Simulation summary

Within HSE06, Ga-site W with added F close to the a-HfO2/a-InGaZnO4 interface (2.8 Å into the amorphous InGaZnO4 from interface 1) (remark: one site in one model; one charge is only metastable; the glass itself may hold the carrier; its depth differs with its charge; not checked against measurements) is found to have an ε(+2/+1) − E_VBM, a-InGaZnO4 of 3.06 eV.
Within HSE06, Zn_Al near the a-Al2O3/a-InGaZnO4 interface (0.4 Å into the amorphous Al2O3 from interface 2, at a site bonded to 4 O) (remark: one site in one model; involves a charge at which the stack's own anions bond to each other; this method missed its lab check) is found to have an ε(+1/-1) − E_VBM, a-InGaZnO4 of 1.20 eV, a (+1/-1) charge transition level below the CBM of amorphous InGaZnO4 of 1.42 eV, an ε(+1/-1) − E_VBM, a-Al2O3 of 1.06 eV and a (+1/-1) charge transition level below the CBM of amorphous Al2O3 of 4.38 eV.
Within HISS, Zn_Si near the a-SiO2/a-InGaZnO4 interface (0.5 Å into the amorphous SiO2 from interface 2, at a site bonded to 4 O) (remark: one site in one model; includes a wider rearrangement of the stack; not converged with the cell's size; the same calculation in HSE06 missed its lab check) is found to have an ε(-1/-2) − E_VBM, a-InGaZnO4 of 2.01 eV.